Calculated properties

Within r²SCAN, La$_{2}$Co$_{3}$Si$_{5}$ in Ibam, orthorhombic (remark: metallic, and in good metals electrons carry most of the heat) is found to have a K/μ of 1.74, a longitudinal wave velocity of 6.04 km/s, a transverse speed of sound of 3.44 km/s, a v$_{m}$ of 3.82 km/s, a Debye temperature of 451 K and a minimum lattice thermal conductivity of 1.1 W m⁻¹ K⁻¹.